Relaxed structures from a DFT study of these cases:
- (1-ethyl-1,4-cyclohexadiene)(ethylbenzene)ruthenium adsorbed on a full inhibitor layer of aniline (bound by aniline → C6H6N* + ½ H2; 5.4 per nm²) on bare Cu(111)
- the reaction Ru(PhEt)(Et-chd) → Ru(Et-chd)* + PhEt* (Ru(PhEt)(Et-chd) = (1-ethyl-1,4-cyclohexadiene)(ethylbenzene)ruthenium) at a full inhibitor layer of aniline (bound by aniline → C6H6N* + ½ H2; 5.4 per nm²) on bare Cu(111)
- the reaction Ru(PhEt)(Et-chd) → Ru(PhEt)* + Et-chd* (Ru(PhEt)(Et-chd) = (1-ethyl-1,4-cyclohexadiene)(ethylbenzene)ruthenium) at a full inhibitor layer of aniline (bound by aniline → C6H6N* + ½ H2; 5.4 per nm²) on bare Cu(111)
- (1-ethyl-1,4-cyclohexadiene)(ethylbenzene)ruthenium adsorbed on a full inhibitor layer of aniline (bound by aniline → C6H6N* + ½ H2; 5.4 per nm²), less one molecule per cell, on bare Cu(111)
- the reaction Ru(PhEt)(Et-chd) → Ru(PhEt)* + Et-chd* (Ru(PhEt)(Et-chd) = (1-ethyl-1,4-cyclohexadiene)(ethylbenzene)ruthenium) at a full inhibitor layer of aniline (bound by aniline → C6H6N* + ½ H2; 5.4 per nm²), less one molecule per cell, on bare Cu(111)

They can include metastable forms and reference structures, such as a clean host or a free molecule. Learned potentials proposed many of the starting structures, and made any amorphous part.

A slab (C64Cu108H70N8Ru), relaxed in r2SCAN+rVV10 with the first 54 atoms held:
251
Lattice="13.0813 0 0 -6.5407 11.3288 0 0 0 32.5" pbc="T T F"
Cu 2.907 0 6
Cu 7.267 0 6
Cu 11.628 0 6
Cu 0.727 1.259 6
Cu 5.087 1.259 6
Cu 9.448 1.259 6
Cu -1.454 2.518 6
Cu 2.907 2.518 6
Cu 7.267 2.518 6
Cu 0.727 3.776 6
Cu 5.087 3.776 6
Cu 9.448 3.776 6
Cu -1.454 5.035 6
Cu 2.907 5.035 6
Cu 7.267 5.035 6
Cu -3.634 6.294 6
Cu 0.727 6.294 6
Cu 5.087 6.294 6
Cu -1.454 7.553 6
Cu 2.907 7.553 6
Cu 7.267 7.553 6
Cu -3.634 8.811 6
Cu 0.727 8.811 6
Cu 5.087 8.811 6
Cu -5.814 10.07 6
Cu -1.453 10.07 6
Cu 2.907 10.07 6
Cu 1.454 0 8.056
Cu 5.814 0 8.056
Cu 10.174 0 8.056
Cu -0.727 1.259 8.056
Cu 3.634 1.259 8.056
Cu 7.994 1.259 8.056
Cu 1.454 2.518 8.056
Cu 5.814 2.518 8.056
Cu 10.174 2.518 8.056
Cu -0.727 3.776 8.056
Cu 3.634 3.776 8.056
Cu 7.994 3.776 8.056
Cu -2.907 5.035 8.056
Cu 1.454 5.035 8.056
Cu 5.814 5.035 8.056
Cu -0.727 6.294 8.056
Cu 3.634 6.294 8.056
Cu 7.994 6.294 8.056
Cu -2.907 7.553 8.056
Cu 1.454 7.553 8.056
Cu 5.814 7.553 8.056
Cu -5.087 8.811 8.056
Cu -0.727 8.811 8.056
Cu 3.634 8.811 8.056
Cu -2.907 10.07 8.056
Cu 1.454 10.07 8.056
Cu 5.814 10.07 8.056
Cu 6.542 1.232 10.058
Cu 10.884 1.213 10.052
Cu 2.191 1.28 10.126
Cu 0.011 2.481 10.084
Cu 4.352 2.499 10.085
Cu 8.734 2.525 10.103
Cu 2.177 3.796 10.093
Cu 6.493 3.751 10.101
Cu 10.901 3.756 10.095
Cu -0.039 5.047 10.132
Cu 4.319 5.009 10.125
Cu 8.739 5.006 10.119
Cu -2.217 6.248 10.148
Cu 2.174 6.336 10.113
Cu 6.561 6.281 10.083
Cu 4.355 7.543 10.058
Cu 0.015 7.551 10.142
Cu -2.181 8.791 10.098
Cu 2.147 8.83 10.112
Cu 6.542 8.753 10.131
Cu 4.331 10.027 10.093
Cu -4.337 10.059 10.105
Cu -6.523 11.311 10.08
Cu -2.207 11.288 10.149
Cu 2.175 11.278 10.089
Cu -4.348 7.555 10.158
Cu -0.036 10.037 10.151
Cu 9.451 1.194 12.04
Cu 11.638 2.4 12.027
Cu 7.251 4.948 12.049
Cu 5.107 6.262 12.033
Cu 7.286 10.016 12.047
Cu 5.095 11.278 12.029
Cu 7.255 0.02 12.074
Cu 5.125 1.227 12.06
Cu 7.286 2.472 12.079
Cu 2.972 2.642 12.144
Cu 0.701 3.716 12.051
Cu -1.467 7.463 12.061
Cu 3.004 7.711 12.08
Cu 5.185 8.801 12.145
Cu 2.867 0.093 12.181
Cu 0.717 1.226 12.216
Cu 5.116 3.764 12.241
Cu 2.813 5.185 12.153
Cu 0.655 6.26 12.205
Cu 9.385 6.271 12.219
Cu -3.568 8.84 12.191
Cu 0.741 8.857 12.221
Cu 9.458 3.677 12.252
Cu -1.47 4.904 12.284
Cu 7.266 7.465 12.278
Cu -1.444 10.035 12.308
N 3.843 8.785 13.587
H 3.376 9.688 13.616
H 8.42 0.017 13.819
N 1.851 0.827 13.831
N 3.885 3.464 13.811
N 1.823 6.005 13.813
H 11.874 1.807 13.932
N 10.551 4.22 13.896
N 8.309 6.82 13.907
N -2.633 9.459 13.908
H 3.434 4.347 14.05
H 7.163 4.331 13.996
H 2.224 6.928 13.978
H 2.283 1.705 14.11
H -1.555 6.974 14.138
N 0.768 8.938 14.145
H 7.261 9.703 14.081
H 4.99 1.033 14.161
H -3.081 10.327 14.195
H 10.097 5.051 14.272
H -4.336 7.672 14.251
H 0.623 3.647 14.422
H 4.8 6.396 14.358
H 0.318 8.116 14.536
C 1.545 11.122 14.842
C 11.411 2.118 14.874
C 4.188 8.398 14.868
C 1.494 0.175 15.01
C 4.206 2.855 15.023
C 10.763 3.356 14.977
C 7.392 4.785 14.966
C 7.969 6.059 15.035
C -5.615 10.226 15.021
C 4.766 1.578 15.082
C 1.459 5.527 15.072
C -1.791 7.468 15.087
C -2.351 8.754 15.08
C 0.965 9.85 15.1
C 4.67 7.119 15.165
C 0.861 4.28 15.28
H 8.715 1.7 15.545
H 3.922 10.365 15.709
H 12.095 0.345 15.839
C 8.279 0.747 15.819
C 4.086 9.32 15.945
C 11.559 1.275 15.965
H 6.696 3.054 16.002
C 7.121 4.043 16.105
H 2.182 7.285 16.063
C 3.939 3.507 16.239
H 3.494 4.493 16.223
H -1.097 5.8 16.222
C 1.72 6.311 16.211
H 6.754 8.59 16.17
C 7.168 9.586 16.208
C 1.729 0.787 16.252
C 5.032 0.977 16.295
H 2.17 1.774 16.275
C 10.305 3.716 16.255
C 8.25 6.552 16.321
C -1.534 6.788 16.267
C -2.668 9.309 16.335
H -1.105 11.306 16.288
H 9.821 4.673 16.384
H 8.719 7.52 16.417
H -3.134 10.283 16.373
C 4.975 6.743 16.469
C 0.628 9.588 16.475
C 0.564 3.844 16.562
H 0.099 2.88 16.693
H 5.333 5.741 16.651
H 0.042 8.71 16.721
C 7.901 0.521 17.147
C 11.072 1.638 17.216
C 10.451 2.875 17.345
C 4.459 8.95 17.263
Cu 2.457 9.105 17.271
C 1.41 0.152 17.441
C 7.383 4.558 17.371
C -5.678 10.203 17.433
C 4.776 1.631 17.496
C 4.23 2.907 17.455
C 7.95 5.823 17.462
C 1.435 5.868 17.49
C -1.834 7.365 17.5
C 4.868 7.629 17.528
C -2.413 8.63 17.517
C 0.816 10.592 17.465
C 0.853 4.621 17.679
H 7.959 1.319 17.88
H 4.64 9.739 17.989
H 11.196 0.978 18.069
H 10.052 3.194 18.301
H 7.147 3.981 18.257
H 1.666 6.509 18.335
H 1.609 0.664 18.378
H 4.999 1.149 18.442
H 4.023 3.451 18.371
H 8.179 6.254 18.431
H -1.63 6.823 18.416
H 7.176 9.684 18.358
H 0.153 10.429 18.397
H 5.163 7.33 18.527
H -2.69 9.1 18.456
H 0.616 4.257 18.673
Ru 1.727 10.278 19.414
H -2.837 5.008 19.565
H 3.089 7.403 20.02
H 0.622 7.783 19.972
H 4.361 9.529 20.082
H -3.837 7.16 20.323
H 7.368 1.195 20.424
H 9.482 2.448 20.407
C 1.288 8.501 20.449
H -1.252 9.305 20.432
C 3.373 9.475 20.529
C 7.353 2.278 20.567
C 8.548 2.983 20.553
C 9.891 5.099 20.6
C 6.148 2.949 20.748
C 8.573 4.373 20.705
C 2.72 8.128 20.749
H 5.211 2.403 20.75
C 6.158 4.326 20.924
C 7.359 5.03 20.902
H -2.193 6.983 20.916
H 7.343 6.105 21.03
C -3.2 6.57 20.987
H 5.226 4.861 21.07
C 0.732 9.617 21.139
H -2.452 4.565 21.207
C 2.854 10.585 21.217
H -0.996 10.875 21.189
H 9.969 0.173 21.311
C -0.751 9.808 21.266
H 2.881 7.707 21.757
H -3.55 6.716 22.011
C 1.656 10.339 22.106
H 1.205 11.279 22.432
C -1.277 9.269 22.599
H -1.025 8.213 22.715
H -2.362 9.366 22.663
H 1.893 9.754 23.011
H -0.839 9.812 23.439

A slab (C58Cu108H64N7Ru), relaxed in r2SCAN+rVV10 with the first 54 atoms held:
238
Lattice="13.0813 0 0 -6.5407 11.3288 0 0 0 32.5" pbc="T T F"
Cu 2.907 0 6
Cu 7.267 0 6
Cu 11.628 0 6
Cu 0.727 1.259 6
Cu 5.087 1.259 6
Cu 9.448 1.259 6
Cu -1.454 2.518 6
Cu 2.907 2.518 6
Cu 7.267 2.518 6
Cu 0.727 3.776 6
Cu 5.087 3.776 6
Cu 9.448 3.776 6
Cu -1.454 5.035 6
Cu 2.907 5.035 6
Cu 7.267 5.035 6
Cu -3.634 6.294 6
Cu 0.727 6.294 6
Cu 5.087 6.294 6
Cu -1.454 7.553 6
Cu 2.907 7.553 6
Cu 7.267 7.553 6
Cu -3.634 8.811 6
Cu 0.727 8.811 6
Cu 5.087 8.811 6
Cu -5.814 10.07 6
Cu -1.453 10.07 6
Cu 2.907 10.07 6
Cu 1.454 0 8.056
Cu 5.814 0 8.056
Cu 10.174 0 8.056
Cu -0.727 1.259 8.056
Cu 3.634 1.259 8.056
Cu 7.994 1.259 8.056
Cu 1.454 2.518 8.056
Cu 5.814 2.518 8.056
Cu 10.174 2.518 8.056
Cu -0.727 3.776 8.056
Cu 3.634 3.776 8.056
Cu 7.994 3.776 8.056
Cu -2.907 5.035 8.056
Cu 1.454 5.035 8.056
Cu 5.814 5.035 8.056
Cu -0.727 6.294 8.056
Cu 3.634 6.294 8.056
Cu 7.994 6.294 8.056
Cu -2.907 7.553 8.056
Cu 1.454 7.553 8.056
Cu 5.814 7.553 8.056
Cu -5.087 8.811 8.056
Cu -0.727 8.811 8.056
Cu 3.634 8.811 8.056
Cu -2.907 10.07 8.056
Cu 1.454 10.07 8.056
Cu 5.814 10.07 8.056
Cu 8.685 -0.001 10.069
Cu 6.533 1.21 10.095
Cu 10.892 1.231 10.075
Cu 2.175 1.279 10.143
Cu 0 2.473 10.113
Cu 4.346 2.501 10.086
Cu 8.713 2.514 10.066
Cu 6.49 3.748 10.093
Cu 2.178 3.779 10.113
Cu 10.907 3.752 10.072
Cu 4.322 5.003 10.137
Cu 8.731 5.028 10.091
Cu 0.005 5.055 10.092
Cu -2.218 6.278 10.107
Cu 2.189 6.318 10.129
Cu 6.552 6.281 10.087
Cu 4.363 7.539 10.084
Cu 0.027 7.55 10.145
Cu -2.187 8.789 10.079
Cu 2.175 8.801 10.092
Cu -0.034 10.047 10.139
Cu 4.388 10.034 10.077
Cu -4.353 10.056 10.116
Cu -6.522 11.318 10.101
Cu -2.225 11.302 10.129
Cu -4.358 7.552 10.163
Cu 6.536 8.746 10.167
Cu 7.259 4.94 12.033
Cu 2.93 10.162 11.994
Cu 11.625 0.004 12.092
Cu 5.098 1.216 12.062
Cu 9.451 1.268 12.097
Cu 7.286 2.459 12.062
Cu 11.602 2.488 12.122
Cu 0.676 3.738 12.057
Cu 9.465 3.726 12.102
Cu -1.479 4.984 12.084
Cu 5.115 6.241 12.056
Cu -1.434 7.488 12.057
Cu 7.255 10.012 12.074
Cu 2.818 0.083 12.201
Cu 2.96 2.603 12.172
Cu 5.118 3.736 12.245
Cu 2.824 5.137 12.184
Cu 0.695 6.294 12.246
Cu 3.016 7.644 12.153
Cu -3.606 8.803 12.184
Cu 0.795 8.809 12.203
Cu 5.147 8.804 12.247
Cu -1.528 10.028 12.16
Cu 0.704 11.318 12.233
Cu 0.67 1.242 12.286
Cu 9.449 6.234 12.254
Cu 7.282 7.432 12.3
N 3.966 3.309 13.834
N 1.836 5.909 13.848
N 3.938 8.465 13.81
N -2.597 9.446 13.826
N 0.662 10.106 13.802
N 1.815 0.772 13.879
H 7.432 4.229 13.858
N 8.387 6.789 13.9
H -1.58 6.913 14.029
H 3.461 9.335 14.048
H 0.366 3.644 14.065
H 3.491 4.17 14.104
H 2.326 6.756 14.131
H -0.245 9.716 14.06
H 7.182 9.656 14.09
H -3.025 10.314 14.144
H 5.347 0.973 14.182
H 2.26 1.639 14.173
H 5.193 6.085 14.27
H -4.328 7.661 14.279
H 8.849 0.834 14.361
C 7.801 4.586 14.828
C 4.363 2.703 15.038
C 0.665 4.1 15.014
C 1.403 5.288 15.024
C 8.261 5.898 14.976
C -1.693 7.455 14.974
C 4.359 7.93 15.039
C -2.227 8.748 14.991
C -5.633 10.133 15.04
C 1.307 10.375 15.024
C 1.483 0.079 15.052
C 5.063 1.496 15.1
C 8.653 0.175 15.207
C 4.977 6.683 15.16
H 7.371 2.694 15.722
C 7.744 3.696 15.887
H 0.436 8.672 16.009
H -0.317 2.574 16.129
H -1.014 5.772 16.095
C -1.369 6.791 16.147
C 1.031 9.568 16.14
H 3.735 9.669 16.126
C 0.261 3.49 16.189
H 3.484 4.255 16.233
H 6.818 8.428 16.156
C 4.144 8.673 16.209
C -2.42 9.347 16.246
C 7.226 9.428 16.21
H 5.987 0.027 16.346
C 1.782 0.639 16.306
C 5.438 0.955 16.322
C 4.038 3.327 16.253
C 1.715 5.851 16.275
C 8.625 6.295 16.273
H 2.277 6.779 16.315
H -2.857 10.336 16.294
H 2.234 1.622 16.351
C 5.336 6.192 16.408
H -4.115 7.309 16.438
C 9.105 0.527 16.473
H 5.827 5.233 16.476
H 9.696 1.428 16.59
C 8.13 4.101 17.16
C 8.562 5.412 17.34
C 0.604 4.037 17.423
C 1.329 5.225 17.45
C -1.531 7.413 17.38
C -2.065 8.695 17.418
C 1.458 9.942 17.404
C -5.546 9.991 17.445
C 5.123 1.592 17.517
C 4.417 2.788 17.47
C 4.469 8.164 17.455
C -5.008 11.273 17.481
C 5.066 6.914 17.566
C 2.216 11.096 17.585
H -0.674 1.326 17.947
H 8.07 3.405 17.989
H 10.878 3.321 18.196
H 0.311 3.543 18.342
H 8.858 5.764 18.324
H -1.269 6.887 18.29
H 4.273 8.769 18.334
H 1.198 9.318 18.252
H 1.783 0.412 18.429
H 4.154 3.314 18.382
H 1.603 5.676 18.399
H -2.224 9.2 18.365
H 7.37 9.424 18.353
H 5.429 1.155 18.46
H 5.343 6.509 18.533
H 9.083 0.068 18.573
C 11.712 1.399 18.772
C 10.832 2.5 18.903
H 5.761 10.83 19.636
C 11.629 0.346 19.72
C 9.934 2.569 19.987
H 9.301 3.443 20.102
H -2.377 5.298 20.111
H 1.953 3.235 20.167
H 0.01 4.773 20.158
H 7.128 1.579 20.703
H -1.344 6.577 20.739
C 10.713 0.41 20.79
Ru -1.094 2.256 20.832
C 9.871 1.541 20.973
C 0.121 4.046 20.956
C -2.182 5.921 20.986
C 1.438 3.318 21.127
H -3.057 6.552 21.154
H 1.072 11.3 21.235
H 1.417 1.058 21.253
H 4.154 10.942 21.526
C 7.496 1.008 21.558
C 0.912 1.967 21.561
H 2.137 3.791 21.84
C -0.789 4.044 22.042
C 8.829 1.577 22.052
C -1.873 5.076 22.214
H 6.738 1.039 22.342
H 8.689 2.609 22.385
H 10.298 4.581 22.572
C 0.009 1.955 22.653
H 9.183 1.009 22.916
H -1.568 5.742 23.035
H -0.189 1.035 23.192
C -0.339 3.286 23.276
H 0.483 3.774 23.832
H -1.179 3.177 23.968

A slab (C58Cu108H64N7Ru), relaxed in r2SCAN+rVV10 with the first 54 atoms held:
238
Lattice="13.0813 0 0 -6.5407 11.3288 0 0 0 32.5" pbc="T T F"
Cu 2.907 0 6
Cu 7.267 0 6
Cu 11.628 0 6
Cu 0.727 1.259 6
Cu 5.087 1.259 6
Cu 9.448 1.259 6
Cu -1.454 2.518 6
Cu 2.907 2.518 6
Cu 7.267 2.518 6
Cu 0.727 3.776 6
Cu 5.087 3.776 6
Cu 9.448 3.776 6
Cu -1.454 5.035 6
Cu 2.907 5.035 6
Cu 7.267 5.035 6
Cu -3.634 6.294 6
Cu 0.727 6.294 6
Cu 5.087 6.294 6
Cu -1.454 7.553 6
Cu 2.907 7.553 6
Cu 7.267 7.553 6
Cu -3.634 8.811 6
Cu 0.727 8.811 6
Cu 5.087 8.811 6
Cu -5.814 10.07 6
Cu -1.453 10.07 6
Cu 2.907 10.07 6
Cu 1.454 0 8.056
Cu 5.814 0 8.056
Cu 10.174 0 8.056
Cu -0.727 1.259 8.056
Cu 3.634 1.259 8.056
Cu 7.994 1.259 8.056
Cu 1.454 2.518 8.056
Cu 5.814 2.518 8.056
Cu 10.174 2.518 8.056
Cu -0.727 3.776 8.056
Cu 3.634 3.776 8.056
Cu 7.994 3.776 8.056
Cu -2.907 5.035 8.056
Cu 1.454 5.035 8.056
Cu 5.814 5.035 8.056
Cu -0.727 6.294 8.056
Cu 3.634 6.294 8.056
Cu 7.994 6.294 8.056
Cu -2.907 7.553 8.056
Cu 1.454 7.553 8.056
Cu 5.814 7.553 8.056
Cu -5.087 8.811 8.056
Cu -0.727 8.811 8.056
Cu 3.634 8.811 8.056
Cu -2.907 10.07 8.056
Cu 1.454 10.07 8.056
Cu 5.814 10.07 8.056
Cu 8.685 0 10.069
Cu 6.533 1.211 10.096
Cu 10.892 1.231 10.075
Cu 2.175 1.279 10.142
Cu -0.001 2.473 10.113
Cu 4.346 2.501 10.086
Cu 8.713 2.514 10.066
Cu 6.49 3.748 10.094
Cu 2.178 3.78 10.113
Cu 10.906 3.752 10.072
Cu 4.322 5.003 10.136
Cu 8.731 5.028 10.092
Cu 0.005 5.055 10.092
Cu -2.219 6.279 10.108
Cu 2.188 6.318 10.129
Cu 6.552 6.281 10.088
Cu 4.363 7.539 10.084
Cu 0.026 7.551 10.145
Cu -2.188 8.79 10.08
Cu 2.175 8.801 10.092
Cu -0.034 10.047 10.139
Cu 4.388 10.035 10.078
Cu -4.353 10.056 10.116
Cu -6.522 11.318 10.101
Cu -2.225 11.302 10.13
Cu -4.358 7.552 10.164
Cu 6.536 8.746 10.167
Cu 7.259 4.94 12.034
Cu 2.929 10.162 11.994
Cu 11.624 0.005 12.092
Cu 5.098 1.216 12.062
Cu 9.45 1.268 12.098
Cu 7.286 2.459 12.063
Cu 11.602 2.488 12.122
Cu 0.676 3.739 12.056
Cu 9.464 3.726 12.102
Cu -1.479 4.985 12.084
Cu 5.115 6.241 12.056
Cu -1.435 7.488 12.058
Cu 7.255 10.012 12.075
Cu 2.817 0.083 12.201
Cu 2.96 2.604 12.17
Cu 5.118 3.736 12.245
Cu 2.823 5.138 12.183
Cu 0.695 6.296 12.245
Cu 3.016 7.644 12.152
Cu -3.606 8.804 12.186
Cu 0.794 8.81 12.204
Cu 5.147 8.804 12.246
Cu -1.527 10.028 12.161
Cu 0.705 11.318 12.235
Cu 0.67 1.243 12.284
Cu 9.449 6.234 12.255
Cu 7.282 7.432 12.3
N 3.962 3.31 13.832
N 1.836 5.912 13.846
N 3.936 8.464 13.807
N -2.597 9.45 13.829
N 0.662 10.106 13.805
N 1.816 0.775 13.876
H 7.437 4.229 13.862
N 8.388 6.791 13.901
H -1.574 6.921 14.04
H 3.459 9.334 14.046
H 0.353 3.657 14.056
H 3.486 4.17 14.101
H 2.327 6.758 14.13
H -0.245 9.716 14.063
H 7.198 9.652 14.091
H -3.025 10.319 14.143
H 5.343 0.974 14.181
H 2.26 1.643 14.17
H 5.186 6.082 14.271
H -4.327 7.662 14.279
H 8.849 0.833 14.365
C 7.803 4.588 14.832
C 4.36 2.706 15.037
C 0.653 4.11 15.007
C 1.398 5.293 15.02
C 8.262 5.901 14.978
C -1.693 7.463 14.984
C 4.359 7.931 15.037
C -2.229 8.756 14.996
C -5.629 10.137 15.04
C 1.307 10.373 15.027
C 1.479 0.085 15.05
C 5.06 1.498 15.099
C 8.653 0.174 15.211
C 4.975 6.683 15.16
H 7.374 2.696 15.729
C 7.746 3.7 15.893
H 0.437 8.669 16.011
H -0.341 2.589 16.118
H -1.016 5.783 16.111
C 1.032 9.565 16.143
H 3.744 9.676 16.121
C 0.242 3.501 16.18
H 3.481 4.258 16.23
C -1.373 6.802 16.159
H 6.822 8.434 16.16
C 4.15 8.678 16.205
C -2.428 9.357 16.249
C 7.224 9.437 16.213
H 5.988 0.032 16.346
C 1.766 0.654 16.303
C 5.438 0.96 16.322
H 2.214 1.639 16.347
C 4.035 3.331 16.251
C 1.711 5.853 16.272
C 8.624 6.3 16.275
H 2.279 6.777 16.315
H -2.866 10.345 16.294
C 5.337 6.195 16.408
H -4.117 7.315 16.439
C 9.104 0.525 16.477
H 5.825 5.235 16.478
H 9.694 1.426 16.596
C 8.13 4.107 17.166
C 8.561 5.418 17.343
C 0.586 4.044 17.416
C 1.319 5.227 17.446
C -1.54 7.427 17.391
C 4.48 8.173 17.45
C -2.075 8.709 17.424
C 1.46 9.937 17.407
C -5.562 10.009 17.446
C 5.126 1.599 17.516
C 4.418 2.794 17.468
C -5.031 11.293 17.48
C 5.073 6.921 17.565
C 2.217 11.092 17.589
H 12.326 1.294 17.914
H 8.071 3.413 17.996
H 10.874 3.345 18.174
H 0.285 3.551 18.332
H 8.858 5.771 18.326
H -1.28 6.904 18.304
H 4.295 8.784 18.327
H 1.2 9.312 18.255
H 1.747 0.441 18.427
H 4.158 3.322 18.38
H 1.593 5.674 18.396
H -2.238 9.215 18.369
H 7.348 9.447 18.357
H 5.437 1.167 18.46
H 5.353 6.52 18.532
H 9.082 0.064 18.577
C 11.661 1.407 18.76
C 10.827 2.537 18.896
H 5.677 10.829 19.63
C 11.576 0.369 19.73
C 9.985 2.658 20.022
H 1.976 3.289 19.976
H 9.394 3.556 20.154
H 0.032 4.811 20.166
H -2.328 5.37 20.298
H 3.189 9.24 20.372
C 10.693 0.451 20.833
Ru -1.027 2.263 20.793
C 0.196 4.049 20.92
H -1.245 6.598 20.942
H 1.509 1.055 20.977
C 9.92 1.628 21
C 1.522 3.318 20.969
C -2.076 5.936 21.196
H 1.986 10.138 21.296
C 1.023 1.945 21.363
C 2.96 9.649 21.358
H -2.931 6.563 21.452
H 2.263 3.756 21.661
H 9.252 1.72 21.849
C 4.039 10.64 21.801
H 5.003 10.13 21.877
C -0.64 3.994 22.062
H 2.88 8.817 22.059
C -1.71 5.015 22.353
C 0.192 1.874 22.509
H 10.477 4.5 22.723
H 3.802 11.029 22.795
H 0.033 0.927 23.015
C -0.11 3.172 23.223
H -1.36 5.628 23.197
H 0.749 3.632 23.745
H -0.901 3.026 23.963
